crystal; system; theory; remark; result
hydrolysis of the Si–O bond of Si(OH)2F-OH in aqueous solution; 3 further explicit waters, in pure water, associative path; r2SCAN-D4/SMD//B3LYP-D4; this method missed its lab check; "ΔG(separated reactants → reactant complex) at 25 °C 0.6 kJ mol⁻¹; activation free energy from the separated reactants to the first transition state (Si–O bond formation) at 25 °C 33.9 kJ mol⁻¹; ΔG of the first intermediate (adduct) vs. separated reactants at 25 °C 29.3 kJ mol⁻¹; G_rel of the 2nd TS (2 H transfers, T = 25 °C, zero at isolated reactants) 43.6 kJ mol⁻¹; ΔG(IM2) relative to isolated reactants (adduct, T = 25 °C) 34.8 kJ mol⁻¹; relative Gibbs energy of intermediate 3 (adduct, 25 °C, separated reactants = 0) 26.1 kJ mol⁻¹"
the aqueous cleavage of the Si-Si bond of SiH2(SiH3)-SiH3 (a cluster model of silicon) by HF2⁻; 6 further explicit waters, etchant at 1 mol/L, associative path; r2SCAN-D4/SMD//B3LYP-D4; this method missed its lab check; "ΔG(separated reactants → reactant complex) at 25 °C 38.8 kJ mol⁻¹; activation free energy from the separated reactants to the first transition state (Si–F bond formation) at 25 °C 79.2 kJ mol⁻¹; ΔG of the first intermediate (adduct) vs. separated reactants at 25 °C 71.2 kJ mol⁻¹; second-intermediate free energy referenced to the free reactants (bond broken, entering group bonded to the centre, 25 °C) 115.3 kJ mol⁻¹; INT3 free energy at 25 °C referenced to infinitely separated reactants (after bond scission, with a new group on the reaction center) 105.6 kJ mol⁻¹; ΔG of the product complex vs. separated reactants (25 °C) -36.9 kJ mol⁻¹"
cleavage of the indium-nitrogen (In-N) bond of the InN model cluster In(OH)2(H2O)-NHIn(OH)2(H2O) by H2O2 in water, the O-O bond of H2O2 remaining whole; 3 further explicit waters, etchant at 1 mol/L, a path on which the metal first binds the new group; LC-ωPBE-D3(BJ)/SMD//B3LYP-D4; "this method missed its lab check; includes the metal's uptake of water; the metal may hold too few waters; forms with a further bridge, which can be much lower, were left out"; "ΔG(separated reactants → reactant complex) at 25 °C -31.9 kJ mol⁻¹; Gibbs energy of activation for TS1 measured from the separated reactants (In-O formation and H transfer, 25 °C) -8.1 kJ mol⁻¹; ΔG(INT) relative to isolated reactants (bond unbroken, new metal-bound group other than H₂O, T = 25 °C) -28.6 kJ mol⁻¹; ΔG_TS2 relative to the free reactants (In-N breaking, T = 25 °C) 31.6 kJ mol⁻¹; ΔG of the product complex vs. separated reactants (25 °C) -40.7 kJ mol⁻¹"
H3O⁺-mediated Ge–Si bond hydrolysis in GeH(OH)2–SiH3 (SiGe cluster model) in aqueous solution; 3 further explicit waters, etchant at 1 mol/L, dissociative path; r2SCAN-D4/SMD//B3LYP-D4; "this method missed its lab check; probably too high, as the hydronium must stay beside the bond"; "ΔG(separated reactants → reactant complex) at 25 °C 20.7 kJ mol⁻¹; relative free energy of transition state 1 from the separated reactants, Ge–Si dissociation and H transfer, 25 °C 186.8 kJ mol⁻¹; ΔG of INT relative to isolated reactants at 25 °C (bond broken, vacated site empty) 135.3 kJ mol⁻¹; ΔG of the product complex vs. separated reactants (25 °C) 0.6 kJ mol⁻¹"
the aqueous cleavage of the Ge-Si bond of Ge(OH)2-Si on an edge of a ten-atom cage cut from silicon and capped with H, as on a (100) face, with Si elsewhere (a cluster model of SiGe) by HF2⁻; 3 further explicit waters, etchant at 1 mol/L, associative path; LC-ωPBE-D3(BJ)/SMD//B3LYP-D4; this method missed its lab check; "ΔG(separated reactants → reactant complex) at 25 °C 19.8 kJ mol⁻¹; activation free energy from the separated reactants to the first transition state (Ge–F bond formation) at 25 °C 51.7 kJ mol⁻¹; ΔG of the first intermediate (adduct) vs. separated reactants at 25 °C 41.0 kJ mol⁻¹; ΔG_TS2 relative to the free reactants (Ge-Si breaking, T = 25 °C) 128.9 kJ mol⁻¹; second-intermediate free energy referenced to the free reactants (bond broken, entering group bonded to the centre, 25 °C) 121.5 kJ mol⁻¹; ΔG(TS3, 3 H transfers) vs. separated reactants at 25 °C 136.8 kJ mol⁻¹"
the aqueous cleavage of the Zr-O bond of ZrF3-OZr(OH)3 (a cluster model of ZrO2) by HCl; 3 further explicit waters, etchant at 1 mol/L, its parts already together, a path on which the metal first binds the new group; r2SCAN-D4/SMD//B3LYP-D4; "this method missed its lab check; includes the metal's uptake of water; the metal may hold too few waters; forms with a further bridge, which can be much lower, were left out"; ΔG(separated reactants → reactant complex) at 25 °C -102.1 kJ mol⁻¹
reaction of F⁻(aq) with the low-k SiOCH model cluster Si(OH)3-CH3 that breaks the Si–C bond; no further explicit waters, etchant at 1 mol/L, associative path; ωB97M-V/C-PCM//B3LYP-D4; "this method missed its lab check; with so few waters the separated reactants lie too high, so the etchant seems too reactive"; "ΔG(separated reactants → reactant complex) at 25 °C -32.1 kJ mol⁻¹; activation free energy from the separated reactants to the first transition state (Si–F bond formation) at 25 °C -4.1 kJ mol⁻¹; G(adduct intermediate) − G(separated reactants) at 25 °C -18.8 kJ mol⁻¹; Gibbs free energy of TS2 (Si–C bond cleavage with H transfer) relative to the separated reactants at 25 °C 80.8 kJ mol⁻¹; ΔG of the product complex vs. separated reactants (25 °C) -101.1 kJ mol⁻¹"
aqueous oxidation of the Si-Si bond of SiH(OH)-SiH2 in the ring SiH(OH)(SiH2)5 (a cluster model of amorphous silicon) by HO2⁻; 3 further explicit waters, etchant at 1 mol/L, multistep oxidation; r2SCAN-D4/SMD//B3LYP-D4; this method missed its lab check; "ΔG(separated reactants → reactant complex) at 25 °C -19.4 kJ mol⁻¹; activation free energy from the separated reactants to the first transition state (Si–O bond formation) at 25 °C 18.8 kJ mol⁻¹; G(adduct intermediate) − G(separated reactants) at 25 °C -5.5 kJ mol⁻¹; Gibbs free energy of TS2 (Si–O formation, Si–Si and O–O cleavage, H transfer) relative to the separated reactants at 25 °C -19.2 kJ mol⁻¹; ΔG of the product complex vs. separated reactants (25 °C) -520.1 kJ mol⁻¹"
Hf–N bond scission by HF(aq) in the HfF3-NHHf(OH)3 cluster model of an oxidized Hf nitride surface; 3 further explicit waters, etchant at 1 mol/L, a path on which the metal first binds the new group; ωB97M-V/C-PCM//B3LYP-D4; "this method missed its lab check; includes the metal's uptake of water; the metal may hold too few waters; forms with a further bridge, which can be much lower, were left out"; "ΔG(separated reactants → reactant complex) at 25 °C -203.3 kJ mol⁻¹; activation free energy from the separated reactants to the first transition state (Hf–F bond formation) at 25 °C -176.4 kJ mol⁻¹; ΔG(INT) relative to isolated reactants (bond unbroken, new metal-bound group other than H₂O, T = 25 °C) -288.1 kJ mol⁻¹; ΔG_TS2 relative to the free reactants (Hf-N breaking, T = 25 °C) -206.6 kJ mol⁻¹; ΔG of the product complex vs. separated reactants (25 °C) -320.2 kJ mol⁻¹"
the aqueous cleavage of the Si-O bond of Si(CF3)(OH)2-OSiH3 (a cluster model of a low-k film or a silane's monolayer) by HF; 3 further explicit waters, etchant at 1 mol/L, associative path; ωB97M-V/SMD//B3LYP-D4; this method missed its lab check; "ΔG(separated reactants → reactant complex) at 25 °C 15.4 kJ mol⁻¹; ΔG(separated reactants → TS1) for Si-F formation with 2 H transfers at 25 °C 29.2 kJ mol⁻¹; ΔG of the first intermediate (adduct) vs. separated reactants at 25 °C 8.3 kJ mol⁻¹; ΔG(IM2) relative to isolated reactants (adduct, T = 25 °C) 27.2 kJ mol⁻¹; ΔG of the product complex vs. separated reactants (25 °C) 18.3 kJ mol⁻¹"
aqueous-phase scission of the titanium–oxygen bond in Ti(OH)3-OTi(OH)3 (a molecular model for TiO2) by H2SO4; 3 further explicit waters, etchant at 1 mol/L, its parts already together, a path on which the metal first binds the new group; LC-ωPBE-D3(BJ)/SMD//B3LYP-D4; "this method missed its lab check; includes the metal's uptake of water; the metal may hold too few waters; forms with a further bridge, which can be much lower, were left out"; "ΔG(separated reactants → reactant complex) at 25 °C -46.9 kJ mol⁻¹; G(first intermediate) − G(separated reactants) at 25 °C (intermediate with the bond intact and a new non-water group on the metal) -60.2 kJ mol⁻¹; G(TS2) − G(separated reactants) for H transfer at 25 °C -30.7 kJ mol⁻¹; ΔG(IM2) relative to isolated reactants (bond unbroken, new metal-bound group other than H₂O, T = 25 °C) -48.9 kJ mol⁻¹; Gibbs free energy of TS3 (Ti-O bond cleavage) relative to the separated reactants at 25 °C -21.5 kJ mol⁻¹; ΔG of the product complex vs. separated reactants (25 °C) -30.6 kJ mol⁻¹"
Si–N bond cleavage by OH⁻ at SiF2-NH in the SiF2NH(SiH2NH) ring (silicon nitride cluster model) in aqueous solution; 3 further explicit waters, etchant at 1 mol/L, associative path; PBE0-D3(BJ)/SMD//B3LYP-D4; this method missed its lab check; "ΔG(separated reactants → reactant complex) at 25 °C 35.6 kJ mol⁻¹; Gibbs energy of activation for TS1 measured from the separated reactants (Si-O formation and H transfer, 25 °C) 38.7 kJ mol⁻¹; G(adduct intermediate) − G(separated reactants) at 25 °C -51.2 kJ mol⁻¹; relative Gibbs energy of TS2 at 25 °C (Si-N cleavage and 2 H transfers, separated reactants set to zero) -49.1 kJ mol⁻¹; ΔG of the product complex vs. separated reactants (25 °C) -144.4 kJ mol⁻¹"
the aqueous cleavage of the Ti-O bond of Ti(OH)3-OTi(OH)3 (a cluster model of TiO2) by HF; 2 further explicit waters, etchant at 1 mol/L, a path on which the metal first binds the new group; ωB97M-V/SMD//B3LYP-D4; "this method missed its lab check; includes the metal's uptake of water; the metal may hold too few waters; forms with a further bridge, which can be much lower, were left out"; "ΔG(separated reactants → reactant complex) at 25 °C 0.6 kJ mol⁻¹; activation free energy from the separated reactants to the first transition state (Ti–F bond formation) at 25 °C 17.1 kJ mol⁻¹; ΔG(INT) relative to isolated reactants (bond unbroken, new metal-bound group other than H₂O, T = 25 °C) -35.8 kJ mol⁻¹; ΔG_TS2 relative to the free reactants (Ti-O breaking, T = 25 °C) 17.0 kJ mol⁻¹; ΔG of the product complex vs. separated reactants (25 °C) -1.2 kJ mol⁻¹"
aqueous oxidation of the Si-Si bond of Si(OH)3-SiH2BH3⁻ (a cluster model of boron-doped silicon) by H2O2; 3 further explicit waters, etchant at 1 mol/L, one-step oxidation; r2SCAN-D4/SMD//B3LYP-D4; this method missed its lab check; "ΔG(separated reactants → reactant complex) at 25 °C 10.8 kJ mol⁻¹; free-energy barrier relative to infinitely separated reactants, 2 Si-O bonds form, Si-Si breaks, O-O breaks, 3 H transfers, 25 °C 71.1 kJ mol⁻¹; ΔG of the product complex vs. separated reactants (25 °C) -529.2 kJ mol⁻¹"
HF-mediated oxidation of the Si-Si linkage of cluster SiH(SiH3)(OH)-SiH3 (silicon model) by peracetic acid in H2O; 3 further explicit waters, etchant at 1 mol/L, its parts already together, multistep oxidation; r2SCAN-D4/SMD//B3LYP-D4; this method missed its lab check; "ΔG(separated reactants → reactant complex) at 25 °C 12.2 kJ mol⁻¹; Gibbs energy of activation for TS1 measured from the separated reactants (Si-O formation and H transfer, 25 °C) 52.6 kJ mol⁻¹; G(adduct intermediate) − G(separated reactants) at 25 °C 48.9 kJ mol⁻¹; Gibbs free energy of TS2 (Si–O formation, Si–Si and O–O cleavage, H transfer) relative to the separated reactants at 25 °C 48.7 kJ mol⁻¹; ΔG of the product complex vs. separated reactants (25 °C) -499.8 kJ mol⁻¹"
H3O⁺-assisted cleavage of the Si–N bond of SiF3-N(SiH3)2 (a Si3N4 model cluster) by H3PO4 in water; 3 further explicit waters, etchant at 1 mol/L, its parts already together, associative path; ωB97M-V/SMD//B3LYP-D4; this method missed its lab check; "ΔG(separated reactants → reactant complex) at 25 °C 35.3 kJ mol⁻¹; activation free energy from the separated reactants to the first transition state (Si–O bond formation) at 25 °C 39.2 kJ mol⁻¹; ΔG of the first intermediate (adduct) vs. separated reactants at 25 °C 27.0 kJ mol⁻¹; G(TS2) − G(separated reactants) for H transfer at 25 °C 43.6 kJ mol⁻¹; ΔG(IM2) relative to isolated reactants (adduct, T = 25 °C) 23.6 kJ mol⁻¹; Gibbs free energy of TS3 (Si-N bond cleavage) relative to the separated reactants at 25 °C 37.8 kJ mol⁻¹"